crystal; space group; method; remark; result
SiO₂(101̄0) (P3₂21) covered by Ti₃AlC₂(0001) (P6₃/mmc); -; r2SCAN+rVV10 with HSE06 band edges; this method failed a lab check: a barrier's change between two metals on one substrate; "Schottky barrier Φ_n 2.40 eV; Schottky barrier Φ_p 5.46 eV"
Tm contact on Ga₂AsP(001); -; DFT (r2SCAN); -; interface energy -3.86 J/m^2
Zr(101̄0) (P6₃/mmc)/GaN(101̄0) (P6₃mc); -; r2SCAN+rVV10; this method failed a lab check: work of separation; ideal work of separation (W_sep) 3.97 J/m^2
BaZnOS(001) (Cmcm)/Si(111) (Fd3̄m); -; r2SCAN+rVV10; -; shortest interfacial contact distance 2.15 Å
CdP₂(110) (Pna2₁)/RbLuO₂(0001) (R3̄m); -; r2SCAN+rVV10; -; "ideal work of separation (W_sep) 0.330 J/m^2; shortest interfacial contact distance 3.38 Å; interface dipole potential 3.26 eV"
Im-3m V(110) on I4/mmm Y2BiO2(103); -; r2SCAN+rVV10; -; "ideal work of separation (W_sep) 2.45 J/m^2; shortest interfacial contact distance 1.88 Å; Φ(V) − Φ(Y₂BiO₂) 1.27 eV"
FePt(001) (P4/mmm)/Cu(110) (Fm3̄m), lattice match 3; -; r2SCAN+rVV10; -; "ideal work of separation (W_sep) 3.43 J/m^2; shortest interfacial contact distance 2.34 Å; Φ(FePt) − Φ(Cu) -0.260 eV"
Cr₂AlC(0001) (P6₃/mmc)/V₂GaC(0001) (P6₃/mmc), lattice match 2; -; r2SCAN+rVV10; -; "ideal work of separation (W_sep) 6.38 J/m^2; shortest interfacial contact distance 2.69 Å; Φ(Cr₂AlC) − Φ(V₂GaC) -0.238 eV"
BaTi0.75Ge0.25O3/CaSnO3 on BiAl0.25Sc0.75O3(001); -; a dielectric-dependent hybrid + spin-orbit coupling; -; "VBO (BaTi₀.₇₅Ge₀.₂₅O₃ − CaSnO₃) 0.884 eV; theoretical E_g(BaTi₀.₇₅Ge₀.₂₅O₃) 3.36 eV; theoretical E_g(CaSnO₃) 4.93 eV"
Mg(101̄0) (P6₃/mmc)/CuAl(101̄) (C2/m); -; r2SCAN+rVV10; -; "ideal work of separation (W_sep) 1.79 J/m^2; shortest interfacial contact distance 2.53 Å; Φ(Mg) − Φ(CuAl) -0.835 eV"
AlInN₂(100) (Pmc2₁) [wurtzite (11-20)]/Cu₂O(111) (Pn3̄m); -; r2SCAN+rVV10 with HSE06 band edges; -; "VBO (AlInN₂ − Cu₂O) -0.587 eV; CBO (AlInN₂ − Cu₂O) -0.0243 eV"
Y2TaPd9; P4/mmm; DFT (r2SCAN); -; atomic volume 16.5 A^3/atom
InOCl on MoSi2N4; -; HSE06 with r2SCAN's spin-orbit shift; -; "theoretical E_g(MoSi₂N₄) 2.40 eV; theoretical E_g(InOCl) 4.25 eV"
NbTe₄(100) (P4/mcc)/Ta(110) (Im3̄m); -; r2SCAN+rVV10; -; "ideal work of separation (W_sep) 2.28 J/m^2; shortest interfacial contact distance 2.71 Å; Φ(NbTe₄) − Φ(Ta) -0.134 eV"
VSe₂ contact to 1L-SnO; -; r2SCAN+rVV10; -; "work of separation without relaxation 0.239 J/m^2; interface distance d 3.61 Å; contact work function 5.21 eV; vacuum level with the sheet relative to that without it -0.324 eV"
InAlAs (In content 62.5%)/In₀.₂₅Al₀.₆₈₇₅Ga₀.₀₆₂₅As interface, coherently strained to (001)-oriented AlAs₀.₈₇₅Sb₀.₁₂₅; -; HSE06 + spin-orbit coupling; -; "CBO (In₀.₂₅Al₀.₆₈₇₅Ga₀.₀₆₂₅As − In₀.₆₂₅Al₀.₃₇₅As) 0.448 eV; VBO (In₀.₆₂₅Al₀.₃₇₅As − In₀.₂₅Al₀.₆₈₇₅Ga₀.₀₆₂₅As) 0.280 eV; theoretical E_g(In₀.₆₂₅Al₀.₃₇₅As) 1.19 eV; theoretical E_g(In₀.₂₅Al₀.₆₈₇₅Ga₀.₀₆₂₅As) 1.92 eV"
RuO₂(110) (P4₂/mnm)/PtSi(101) (Pnma); -; r2SCAN+rVV10; -; "ideal work of separation (W_sep) 2.31 J/m^2; shortest interfacial contact distance 1.67 Å; Φ(RuO₂) − Φ(PtSi) 0.734 eV"
Nb2CP; P63/mmc; DFT (PBEsol); -; net spin moment 0.00 μ_B/atom
MgGeN₂(010) (Pna2₁)/NdRhO₃(100) (Pnma); -; r2SCAN+rVV10; -; "ideal work of separation (W_sep) 2.01 J/m^2; shortest interfacial contact distance 1.83 Å; interface dipole potential 0.471 eV"
Ta(110) (Im3̄m)/AgAlSe₂(110) (I4̄2d); -; r2SCAN+rVV10; -; "shortest interfacial contact distance 2.60 Å; interface dipole potential 0.665 eV"
V₃B₂(100) (P4/mbm)/Nd₂O₂Te(103) (I4/mmm); -; r2SCAN+rVV10; -; "shortest interfacial contact distance 1.93 Å; interface dipole potential 0.655 eV"
SiH/MgAl₂S₄ heterobilayer; -; HSE06 with r2SCAN's spin-orbit shift; -; "theoretical E_g(MgAl₂S₄) 3.02 eV; theoretical E_g(SiH) 2.91 eV"
Ni₃S₂(011̄2) (R32)/SrN₂O₆(110) (Pa3̄), lattice match 2; -; r2SCAN+rVV10; this method failed a lab check: work of separation; ideal work of separation (W_sep) 0.392 J/m^2
HfO₂(100) (Pca2₁)/SrO(100) (Fm3̄m); -; r2SCAN+rVV10 with HSE06 band edges; -; "VBO (HfO₂ − SrO) -1.09 eV; CBO (HfO₂ − SrO) 0.172 eV"
Fm-3m NaI(110) on P42/mnm TiO2(110), fit 2; -; r2SCAN+rVV10 with HSE06 band edges; -; "VBO (NaI − TiO₂) 1.22 eV; CBO (NaI − TiO₂) 2.31 eV"
Nb₄N₅(100) (I4/m)/W(110) (Im3̄m), lattice match 4; -; r2SCAN+rVV10; -; "ideal work of separation (W_sep) 3.19 J/m^2; shortest interfacial contact distance 2.00 Å; Φ(Nb₄N₅) − Φ(W) -0.449 eV"
Pt(111)/zabuyelite-type Li₂CO₃(001); -; r2SCAN+rVV10 with HSE06 band edges; -; Schottky barrier Φ_n 4.98 eV
P-6m2 WC(10-10) on Pm-3m PbTiO3(100); -; r2SCAN+rVV10 with HSE06 band edges; this method failed a lab check: a barrier's change between two metals on one substrate; "Schottky barrier Φ_n 1.71 eV; Schottky barrier Φ_p 0.997 eV"
ZnAl₂O₄(100) (Fd3̄m)/BaSnO₃(100) (Pm3̄m); -; r2SCAN+rVV10 with HSE06 band edges; -; "VBO (ZnAl₂O₄ − BaSnO₃) -2.14 eV; CBO (ZnAl₂O₄ − BaSnO₃) 1.32 eV"
SrS₃; Aea2; hybrid DFT (HSE06); -; "p-type Fermi surface complexity factor calculated with the HSE06 hybrid functional 1.0; smallest principal hole effective mass (HSE06) 0.72 m₀; m_h* in the heaviest direction (HSE06) 0.93 m₀; minimum same-k energy spacing between the topmost valence band and the next near the valence band maximum in HSE06 0.93 eV; assured N_v*K* for holes (HSE06) 1.0; assured DOS mass m_d* for holes from HSE06 0.76 m₀"
Cr₂AlC(0001) (P6₃/mmc)/Cu₂CdGeTe₄(110) (I4̄2m); -; r2SCAN+rVV10; this method failed a lab check: work of separation; ideal work of separation (W_sep) 2.85 J/m^2
MoSSe on HfSe2; -; r2SCAN+rVV10 with HSE06 band edges; -; CBO (MoSSe − HfSe₂) 1.08 eV